DFT (PBEsol) predicts that LaPd2In (P63/mmc) (r2SCAN structure) has a product ρλ of resistivity and mean free path (constant mean free path, along a) of 12.0 ×10⁻¹⁶ Ω m², a product ρλ of resistivity and mean free path (constant mean free path, along c) of 23.4 ×10⁻¹⁶ Ω m² and a product ρλ of resistivity and mean free path (constant mean free path, from the conductivity's mean over directions) of 14.3 ×10⁻¹⁶ Ω m².